formula  system  theory  remark  result
substitutional nitrogen (N_O) near the interface in an amorphous Al2O3-on-InGaZnO4 stack, both layers amorphous  distance from interface 2 into the amorphous InGaZnO4: 6.6 Å  r2SCAN  one site in one model; a metastable level in HSE06; the glass itself may hold the carrier; includes a wider rearrangement of the stack; its depth differs with its charge; the same calculation in HSE06 missed its lab check  trap energy ET − EV for the +1/0 transition, with respect to the a-InGaZnO4 valence band 0.74 eV
Fe_Ga with added H near the a-SiO2/a-InGaZnO4 interface  distance from interface 1 into the amorphous InGaZnO4: 2.6 Å  HSE06  one site in one model; the glass itself may hold the carrier; includes a wider rearrangement of the stack; not checked against measurements  trap energy ET − EV for the +3/+1 transition, with respect to the a-InGaZnO4 valence band 0.53 eV
a Ga vacancy near the interface of amorphous HfO2 on amorphous InGaZnO4  1.0 Å into the amorphous InGaZnO4 from interface 1  HISS  one site in one model; a metastable level in HSE06; the defect moves or rebonds away from this site; the same calculation in HSE06 missed its lab check  trap energy ET − EV for the -2/-3 transition, with respect to the a-InGaZnO4 valence band 2.36 eV